Within ωB97M-V/C-PCM//B3LYP-D4, F⁻-induced Ge-Ge bond breaking in Ge(GeH₃)(OH)₂-GeH₃ (a germanium cluster model) in water (with 2 extra explicit water molecules and 1 M etchant, via a direct route with no adduct, other than the lowest route identified) (remark: this method missed its lab check; ωB97M-V's barriers for Ge and SiGe are far above those from measured etch rates) is found to have a Gibbs free energy barrier at 25 °C (largest rise from the reactants or any preceding minimum) of 89.3 kJ/mol.
the reaction Si(SiH₃)(OH)₂-SiH₃ + H2O (Si-Si cleavage, aqueous, Si cluster model) (no explicit water beyond the model, etchant concentration 1 mol·L⁻¹, direct mechanism, no adduct formed) was studied in ωB97M-V/C-PCM//B3LYP-D4 (remark: this method missed its lab check), where its Gibbs free energy barrier at 25 °C (largest rise from the reactants or any preceding minimum) equals 138.8 kJ/mol and its log10 of the per-bond transition state theory rate in s⁻¹ at 25 °C in pure H2O equals -11.5.
Within PBE0-D3(BJ)/SMD//B3LYP-D4, Si–O bond scission of Si(CH₃)₂–O by aqueous HF in cyclic Si(CH₃)₂O(SiH₂O) (cluster model for a low-dielectric-constant organosilicate) (3 additional explicit H₂O, etchant at 1 mol L⁻¹, associative reaction path) (remark: this method missed its lab check; a structure keeps a stray imaginary mode) is found to have a Gibbs free energy barrier at 25 °C (largest rise from the reactants or any preceding minimum) of 38.2 kJ/mol and a log10 of the reaction rate per bond in 1/s from the Eyring equation at 25 °C with 1 M etchant of 6.1.
Within PBE0-D3(BJ)/SMD//B3LYP-D4, the oxidative attack of aqueous H₂O₂, accompanied by the F⁻ ion, on the Ge–Si bond of the SiGe model cluster Ge(SiH₃)₃-SiH₃ (3 further explicit H2O molecules, [etchant] 1 M, preassociated, alternative path, multistep oxidation pathway) (remark: this method missed its lab check; rough, as a constrained structure stands in for a saddle; ωB97M-V's barriers for Ge and SiGe are far above those from measured etch rates) is found to have a Gibbs free energy barrier at 25 °C (largest rise from the reactants or any preceding minimum) of 82.4 kJ/mol.
the aqueous cleavage of the In-O bond of In(OH)2(H2O)-OIn(OH)2(H2O) (a cluster model of In2O3) by OH⁻ (3 further explicit waters, etchant at 1 mol/L, hydrolysis) was studied in r2SCAN-D4/SMD//B3LYP-D4 (remark: this method missed its lab check; the metal has fewer neighbors than in many solids, so may react far more easily than its film; the metal may hold too few waters; ωB97M-V's barriers on metals are below measured ones; forms with a further bridge, which can be much lower, were left out), where its Gibbs free energy barrier at 25 °C (largest rise from the reactants or any preceding minimum) equals 31.3 kJ/mol and its log10 of the reaction rate per bond in 1/s from the Eyring equation at 25 °C with 1 M etchant equals 7.3.
the reaction of aqueous HCl with Ga(OH)₂(H₂O)-OZn(OH)(H₂O)₂ (a model cluster for oxides of In, Ga, Zn or Sn, including IGZO and ITO) that breaks the Ga-O bond (microsolvated by 3 additional waters, etchant at 1 mol L⁻¹ with its components already associated, alternative to the lowest-energy path found, new group first adds to the metal) was studied in r2SCAN-D4/SMD//B3LYP-D4 (remark: this method missed its lab check; the metal has fewer neighbors than in many solids, so may react far more easily than its film; the metal may hold too few waters; ωB97M-V's barriers on metals are below measured ones; forms with a further bridge, which can be much lower, were left out), where its Gibbs free energy barrier at 25 °C (largest rise from the reactants or any preceding minimum) equals 49.6 kJ/mol.
Within ωB97M-V/C-PCM//B3LYP-D4, the cleavage of the Si–Si bond in the Si cluster model Si(OH)₃-SiH₂F by aqueous F⁻ (3 additional explicit waters, etchant concentration 1 mol/L, associative mechanism, alternative to the lowest-energy path located) (remark: this method missed its lab check) is found to have a Gibbs free energy barrier at 25 °C (largest rise from the reactants or any preceding minimum) of 38.0 kJ/mol.
Within r2SCAN-D4/SMD//B3LYP-D4, the reaction of the HF₂⁻ anion with Si(GeH₃)(OH)₂–GeH₃ (model compound for SiGe) that cleaves the Si–Ge linkage in water (4 additional explicit H₂O, etchant at 1 mol L⁻¹, associative reaction path) (remark: this method missed its lab check; ωB97M-V's barriers for Ge and SiGe are far above those from measured etch rates) is found to have a Gibbs free energy barrier at 25 °C (largest rise from the reactants or any preceding minimum) of 36.8 kJ/mol and a log10 of the reaction rate per bond in 1/s from the Eyring equation at 25 °C with 1 M etchant of 6.3.
the aluminum silicate model compound SiF₃-OAl(OH)₂(H₂O) undergoing H₃PO₄-facilitated Si–O hydrolysis in water (3 additional explicit H₂O, etchant at 1 mol L⁻¹, associative reaction path) was studied in ωB97M-V/SMD//B3LYP-D4 (remark: this method missed its lab check; the metal has fewer neighbors than in many solids, so may react far more easily than its film; the metal may hold too few waters; forms with a further bridge, which can be much lower, were left out), where its Gibbs free energy barrier at 25 °C (largest rise from the reactants or any preceding minimum) equals 45.3 kJ/mol and its log10 of the reaction rate per bond in 1/s from the Eyring equation at 25 °C with 1 M etchant equals 4.9.
the reaction of H₃O⁺(aq) with the SiGe model cluster GeH(SiH₃)₂-OH that hydrolyzes the Ge–O bond (3 additional explicit H₂O, etchant at 1 mol L⁻¹, associative reaction path) was studied in LC-ωPBE-D3(BJ)/SMD//B3LYP-D4 (remark: this method missed its lab check), where its Gibbs free energy barrier at 25 °C (largest rise from the reactants or any preceding minimum) equals 26.6 kJ/mol and its log10 of the reaction rate per bond in 1/s from the Eyring equation at 25 °C with 1 M etchant equals 8.1.
the wet-etch step in which HF in water breaks the In-N bond of the InN cluster model In(NH₂)₂(NH₃)-NHIn(NH₂)₂(NH₃) (3 additional explicit waters, etchant concentration 1 mol/L, via initial coordination of the entering group to the metal) was studied in PBE0-D3(BJ)/SMD//B3LYP-D4 (remark: this method missed its lab check; the metal has fewer neighbors than in many solids, so may react far more easily than its film; the metal may hold too few waters; ωB97M-V's barriers on metals are below measured ones; forms with a further bridge, which can be much lower, were left out), where its Gibbs free energy barrier at 25 °C (largest rise from the reactants or any preceding minimum) equals 52.7 kJ/mol and its log10 of the reaction rate per bond in 1/s from the Eyring equation at 25 °C with 1 M etchant equals 3.6.
the aqueous reaction Sc(OH)₂(H₂O)-OSi(OH)₃ + F⁻ (Sc–O cleavage, Sc silicate cluster model) (3 additional explicit waters, etchant concentration 1 mol/L, via initial coordination of the entering group to the metal) was studied in r2SCAN-D4/SMD//B3LYP-D4 (remark: this method missed its lab check; the metal has fewer neighbors than in many solids, so may react far more easily than its film; the metal may hold too few waters; ωB97M-V's barriers on metals are below measured ones; forms with a further bridge, which can be much lower, were left out), where its Gibbs free energy barrier at 25 °C (largest rise from the reactants or any preceding minimum) equals 37.9 kJ/mol and its log10 of the reaction rate per bond in 1/s from the Eyring equation at 25 °C with 1 M etchant equals 6.2.